Simulation summary

Bi2Se2S in R-3m; phonons at Γ and the response to a field (r2SCAN+rVV10); DC dielectric constant specified in the AMSET settings: 55.1; effective phonon energy for polar optical scattering: 26 meV
Sn2SeS in Pmc21; phonons at Γ and the response to a field (r2SCAN+rVV10); DC dielectric constant specified in the AMSET settings: 30.0; effective phonon energy for polar optical scattering: 25 meV
MgBeSe2 in I-42d; phonons at Γ and the response to a field (r2SCAN+rVV10); DC dielectric constant specified in the AMSET settings: 7.5; effective phonon energy for polar optical scattering: 51 meV
tetragonal BaO2 in I4/mmm; phonons at Γ and the response to a field (r2SCAN); DC dielectric constant specified in the AMSET settings: 14.0; effective phonon energy for polar optical scattering: 43 meV
Cd₃BeS₄ in I4̄2m; phonons at Γ and the response to a field (r2SCAN+rVV10); DC dielectric constant specified in the AMSET settings: 8.9; effective phonon energy for polar optical scattering: 38 meV
Ag2Ga2Te3S in C2, temperature: 600, bands: hse06, carriers: holes, doping: 19; phonons at Γ and the response to a field (r2SCAN+rVV10); DC dielectric constant specified in the AMSET settings: 11.6; effective phonon energy for polar optical scattering: 22 meV
ZnInAsSe in R3m; phonons at Γ and the response to a field (r2SCAN); DC dielectric constant specified in the AMSET settings: 12.7; effective phonon energy for polar optical scattering: 27 meV
Li₂SnS₃ in Cc; phonons at Γ and the response to a field (r2SCAN); DC dielectric constant specified in the AMSET settings: 7.5; effective phonon energy for polar optical scattering: 38 meV